DFT results

Calculations on the adsorbed product of the step Si-H* + Ti(NMe2)4 → Si-Ti(NMe2)3* + HNMe2 on H-terminated Si(100)-(2×1) (one H per dimer atom) (adsorption density 0.85 nm⁻²) with r2SCAN on r2SCAN+rVV10 geometries (remark: the product may have lower forms) yield a vacuum level with the adsorbate relative to that of the adsorbate-free surface of -1.00 eV. With r2SCAN on r2SCAN+rVV10 geometries, we obtain for the adsorbed product of the step O-Hf(NEtMe)3* → O-Hf(NEtMe)(NMeCHMe)* + HNEtMe (earlier: Hf(NEtMe)4 binds at O-H and loses NEtMe as HNEtMe) on OH-terminated α-cristobalite SiO2(101) bearing 4.9 single Si–OH groups per square nanometer (adsorption density 0.61 nm⁻²) (remark: the product may have lower forms) a vacuum level with the adsorbate relative to that of the adsorbate-free surface of -0.11 eV. Calculations on reacted Si2Cl6 (split into Cl5Si2 (on O and Zn) and Cl (on Ga)) on pristine surface of amorphous InGaZnO4 (adsorption density 0.86 nm⁻²) with r2SCAN on r2SCAN+rVV10 geometries (remark: one small patch, and a learned potential made the glass; other products may be lower) yield a vacuum level with the adsorbate relative to that of the adsorbate-free surface of -0.17 eV. Calculations on the adsorbed product of the step N-H* + SiPh(OMe)3 → N-SiPh(OMe)2* + MeOH on β-Si3N4(0001) (6.0 NH2/nm², 6.0 NH/nm²) (adsorption density 0.67 nm⁻²) with r2SCAN on r2SCAN+rVV10 geometries (remark: the product may have lower forms) yield a vacuum level with the adsorbate relative to that of the adsorbate-free surface of 0.16 eV. With r2SCAN on r2SCAN+rVV10 geometries, we obtain for intact adsorbed SiHCl3 on OH-terminated amorphous Al2O3 (7.2 OH nm⁻²) (adsorption density 0.90 nm⁻²) (remark: one small patch, and a learned potential made the glass; the surface is metastable, as it has a lower form; at best metastable, as a reacted form is lower; a bond of the surface opens) a vacuum level with the adsorbate relative to that of the adsorbate-free surface of 0.62 eV. With r2SCAN on r2SCAN+rVV10 geometries, we obtain for the adsorbed product of the step O-HfCl3* + H2O → O-HfCl2(OH)* + HCl (earlier: HfCl4 binds at O-H and loses Cl as HCl) on hydroxylated (-111) surface of monoclinic HfO2 with 2.3 terminal and 2.3 bridging OH groups per nm² (adsorption density 0.76 nm⁻²) (remark: the product may have lower forms) a vacuum level with the adsorbate relative to that of the adsorbate-free surface of 0.59 eV. Calculations on reacted ClF3 (split into ClF (on O and Zr) and 2 × F (on Zr)) on bare m-ZrO2(-111) surface (adsorption density 0.75 nm⁻²) with r2SCAN on r2SCAN+rVV10 geometries (remark: other products may be lower) yield a vacuum level with the adsorbate relative to that of the adsorbate-free surface of -0.06 eV. With r2SCAN on r2SCAN+rVV10 geometries, we obtain for the adsorbed product of the step OH* + aniline → NHPh* + H2O on hydroxylated MgO(111), with 13.1 bridging OH per nm² (coverage 1.09 per nm²) (remark: the product may have lower forms) a vacuum level with the adsorbate relative to that of the adsorbate-free surface of 1.39 eV. With r2SCAN on r2SCAN+rVV10 geometries, we obtain for the adsorbed product of the step O-H* + SiH2Cl2 → O-SiH2Cl* + HCl on hydroxyl-terminated wurtzite ZnO(0001) with bridging OH at a surface density of 5.6 nm⁻² (adsorption density 0.92 nm⁻²) (remark: the slab has an unscreened polarization field; the product may have lower forms) a vacuum level with the adsorbate relative to that of the adsorbate-free surface of 0.62 eV. Calculations on reacted GeH4 (split into GeH3 (on Ge) and H (on Ge)) on clean Ge(100)-p(2×2) with buckled dimers (adsorption density 0.78 nm⁻²) with r2SCAN on r2SCAN+rVV10 geometries (remark: other products may be lower) yield a vacuum level with the adsorbate relative to that of the adsorbate-free surface of -0.08 eV. Calculations on reacted SiMe2(NMe2)2 (turned into C6H19N2Si (with H from the slab, with no bond to the surface)) on hydroxylated anatase TiO2(001), with 4.7 terminal OH per nm² (coverage 0.78 per nm²) with r2SCAN on r2SCAN+rVV10 geometries (remark: the real surface's full reconstruction is left out; other products may be lower) yield a vacuum level with the adsorbate relative to that of the adsorbate-free surface of -1.62 eV.